r2SCAN+U gives SrNi3(CO3)4 in R32 an electron density of states mass of 7.1 m_e, an effective density of conduction states at 300 K of 4.7e+20 per cm³, a distance to the next conduction band of its spin of 0.05 eV, a distance to the conduction bottom of the other spin of 0.15 eV, a hole mass of 2.8 m_e and a hole density of states mass of 2.2 m_e.